DFT results

| Compound | Theory | Remark | Density [g/cm3] | Tensile modulus [GPa] | Average cation coordination number | Mean bond length [angstrom] | E_form [eV per atom] |
|---|---|---|---|---|---|---|---|
| amorphous Hf-Ge-O (cation ratio Hf:Ge = 92:8) | r²SCAN+rVV10 | a learned potential made the glass | 9.072 | 143.083 | 6.280 | 2.088 | -3.569 |